Calculated properties

formula  space group  case  theory  remark  result  experiment
CdAs2  I4122  Mn substituting for Cd, 1 in 16  DD-PBE0  -  theoretical maximum gap around the Fermi energy 0.677 eV; theoretical HOMO-LUMO energy gap ΔEHL 0.677 eV; total magnetization of the cell 5 μB; maximum atom-resolved spin moment 4.393 μB  undoped CdAs2 (tetragonal, I4122): band gap = 1.0 eV
LiLuC2O6  R-3  In substituting for Lu, 1 in 4  DFT (LDA)  -  theoretical maximum gap around the Fermi energy 3.822 eV; theoretical HOMO-LUMO energy gap ΔEHL 3.822 eV  -
RbVN2  No. 122  -  DFT-PBEsol  doubtful: the cell is unstable against strain in DFT  c11 123.4 GPa; c12 15.71 GPa; c13 44.18 GPa; c33 95.70 GPa; c44 -400.1 GPa  -
Zr5TiN  No. 8  -  PET-OMat-S (machine-learned potential)  -  ΔEf -0.52 eV/atom  -
GeSSe  No. 14  2D sheet, 1L nanosheet  HSE06+D3  -  theoretical minimum direct band gap 3.397 eV  -
Al4N2PAs  No. 156  C_{As} center, 1 out of 4  r2SCAN+SOC  -  energy of substitution -0.56 eV  -
Ca2Pt2Pd2P3(1 0 0)  No. 119  film thickness 4.1 Å  optB88-vdW  doubtful: it includes the strain energy of another functional's geometry  γ_surf 1.32 J/m^2  -
NpSeO5  -  Sc substituting for Np in a sheet, 1 in 4  LDA+U  -  theoretical maximum gap around the Fermi energy 1.760 eV; theoretical HOMO-LUMO energy gap ΔEHL 1.760 eV  -
Ca2Pt2In(1 0 0)  No. 15  film thickness 19.3 Å  DFT-HSE06  -  electron work function 3.30 eV  -
Zr2MoRh  No. 225  neutral Zr_{Rh} center, periodic cell with 32 atoms  DFT-r2SCAN  -  average nearest-neighbor outward relaxation at the defect site 0.093 Å; largest atomic shift in the host crystal 0.093 Å  -
BaInAs  No. 62  -  DFT (LDA)  -  density of states within about 0.4 eV of the Fermi energy 0.220 states/eV per atom  -
HfZrMo2Si2  No. 31  -  DFT-r2SCAN  -  ΔEf -0.75 eV/atom  -
BaZnAl2(11-20)  No. 166  film thickness 6.5 Å  DFT-r2SCAN  -  density of states within about 0.2 eV of the Fermi energy 0.524 states/eV per atom  -
RbRuF6(11-20)  No. 166  film thickness 11.7 Å  r2SCAN+D3(BJ)-ATM  -  electron affinity (EA) 6.43 eV  -
Ti5TaRu6  No. 71  neutral Ta_{Ru} center (next to 2 Ta and 6 Ti), periodic cell with 24 atoms  r2SCAN+rVV10  doubtful: the average over energy may be far from the value at the Fermi level itself, and can even change the other way  density of states within about 0.4 eV of the Fermi energy 0.335 states/eV per atom  -
ZrNb2WN4  No. 156  -  DFT-HSE06  -  theoretical band gap Eg 0.00 eV  -
RbKCaH4(1 0 0)  No. 107  film thickness 8.8 Å  DFT-HSE06  -  γ_surf 0.27 J/m^2  -
HfTiN2(10-10)  No. 164  film thickness 8.9 Å  DFT-PBEsol  -  electron work function 3.92 eV  -
BaMg2Ga6(1 0 0)  No. 71  film thickness 6.5 Å  PET-OMat-S (machine-learned potential)  -  γ_surf 0.60 J/m^2  -
Ir2PtNiAl4(1 1 0)  No. 99  film thickness 8.3 Å  DFT-PBEsol  doubtful  density of states within about 0.2 eV of the Fermi energy 0.407 states/eV per atom  -
Nb4W3(0 1 0)  No. 8  film thickness 4.8 Å  EV93  -  density of states within about 0.2 eV of the Fermi energy 1.034 states/eV per atom  -
Pb3Sn2S3Se2(1 1 0)  No. 107  film thickness 5.9 Å  DFT-r2SCAN  -  electron affinity (EA) 2.78 eV  -
KNa2VSe4  -  film with its surfaces parallel to the (100) planes, film thickness ~11 Å, plane indexed on the ordered lattice, Te replacing the outermost Se atoms  DFT-HSE06  -  electron affinity (EA) 4.39 eV  -
YScTa2O8  No. 5  -  DFT-PBEsol  -  average volume per atom 11.5 Å³ per atom  -